At the PBE0-D3(BJ)/SMD//B3LYP-D4 level, Ge-H bond cleavage in Ge(SiH3)2(OH)-H (SiGe cluster model) by aqueous HF2⁻ (adduct-free direct pathway, 1 M etchant, 3 added explicit waters) (remark: this method missed its lab check; the change with temperature is unreliable; ωB97M-V's barriers for Ge and SiGe are far above those from measured etch rates) shows a log10 of the Eyring rate constant per bond (s⁻¹) at 80 °C and 1 M etchant of -4.6.
At the harmonic transition-state theory on rev-vdW-DF2 level, the reaction Ta((CH3)3CN)(N(CH3)2)3* + H* → Ta((CH3)3CN)(N(CH3)2)2* + HN(CH3)2* on Al-terminated Al3Ta(110) (remark: this method missed its lab check on barriers) shows a log10 of the forward rate coefficient in s⁻¹ per surface site at 200 °C, for unit coverages of the reactants of 3.0, a log10 of the forward rate coefficient in s⁻¹ per surface site at 300 °C, for unit coverages of the reactants of 5.0, a log10 of the forward rate coefficient in s⁻¹ per surface site at 400 °C, for unit coverages of the reactants of 6.5 and a common logarithm of the rate constant of the back reaction in s⁻¹ per site, at 300 °C and unit coverages of -1.4.